Simulation summary

Formula  Symmetry  Case  Method  Theoretical smallest direct gap [eV]
NaKCsSb  P-3m1  -4.5% uniaxial strain along [11-20], other dimensions held  DD-r2SCANH  1.433
PtSnSeS2  C2/m  -  DD-r2SCANH  2.125